Simulation summary

ordered Cd0.5Zn0.5Se (I-42d) was studied in r2SCAN+rVV10, where its average Bader volume of Cd equals 21.7 Å³, its average Bader volume of Zn equals 14.7 Å³ and its average Bader volume of Se equals 32.2 Å³.

Within r2SCAN+U, rubidium cobalt fluoride (Rb2CoF4) (I4/mmm) is found to have an average Bader volume of Rb of 24.6 Å³, an average Bader volume of Co of 9.0 Å³ and an average Bader volume of F of 14.6 Å³.

Within r2SCAN, intermetallic Zr3IrAl3 (Cmcm) is found to have an average Bader volume of Zr of 16.7 Å³, an average Bader volume of Ir of 30.6 Å³ and an average Bader volume of Al of 16.1 Å³.

Within r2SCAN, Pd6PtGa (P4/mmm) is found to have an average Bader volume of Pd of 14.9 Å³, an average Bader volume of Pt of 17.2 Å³ and an average Bader volume of Ga of 11.6 Å³.

Within r2SCAN, palladium tin telluride (PdSnTe) (Pbca) is found to have an average Bader volume of Pd of 20.2 Å³, an average Bader volume of Sn of 22.4 Å³ and an average Bader volume of Te of 29.3 Å³.

rocksalt lanthanum monoantimonide was studied in r2SCAN+rVV10, where its average Bader volume of La equals 24.5 Å³ and its average Bader volume of Sb equals 45.2 Å³.

Zr8C3As2N3 (P-3m1) was studied in r2SCAN, where its average Bader volume of Zr equals 12.3 Å³, its average Bader volume of C equals 14.9 Å³, its average Bader volume of As equals 23.0 Å³ and its average Bader volume of N equals 13.2 Å³.

Within r2SCAN, RuAs3 (P-1) is found to have an average Bader volume of Ru of 16.5 Å³ and an average Bader volume of As of 18.9 Å³.

Within r2SCAN+rVV10, Ba3SiS5 (Pnma) is found to have an average Bader volume of Ba of 26.3 Å³, an average Bader volume of Si of 5.2 Å³ and an average Bader volume of S of 31.5 Å³.

Within r2SCAN, NaKSO4 (P-3m1) is found to have an average Bader volume of K of 17.3 Å³, an average Bader volume of Na of 9.4 Å³, an average Bader volume of S of 3.4 Å³ and an average Bader volume of O of 16.6 Å³.

Within r2SCAN, intermetallic ScZrAl4 (F-43m) is found to have an average Bader volume of Sc of 12.3 Å³, an average Bader volume of Zr of 18.4 Å³ and an average Bader volume of Al of 18.9 Å³.

Within r2SCAN, CaLaCuSeS2 (Cmcm) is found to have an average Bader volume of Ca of 14.5 Å³, an average Bader volume of La of 21.0 Å³, an average Bader volume of Cu of 14.1 Å³, an average Bader volume of Se of 32.4 Å³ and an average Bader volume of S of 30.8 Å³.

Within r2SCAN, intermetallic Ti2MoAl (P4/mmm) is found to have an average Bader volume of Ti of 11.3 Å³, an average Bader volume of Mo of 21.9 Å³ and an average Bader volume of Al of 19.6 Å³.

Within r2SCAN+rVV10, C6H3ClF5N (P-1) is found to have an average Bader volume of C of 8.2 Å³, an average Bader volume of H of 2.4 Å³, an average Bader volume of N of 12.7 Å³, an average Bader volume of Cl of 33.4 Å³ and an average Bader volume of F of 15.7 Å³.

Within r2SCAN, intermetallic HfNbMo (Amm2) is found to have an average Bader volume of Hf of 16.1 Å³, an average Bader volume of Nb of 19.3 Å³ and an average Bader volume of Mo of 21.0 Å³.

Tl3Y2PuTe6 (C2/m) was studied in r2SCAN+rVV10, where its average Bader volume of Tl equals 32.1 Å³, its average Bader volume of Y equals 16.7 Å³, its average Bader volume of Pu equals 23.4 Å³ and its average Bader volume of Te equals 43.7 Å³.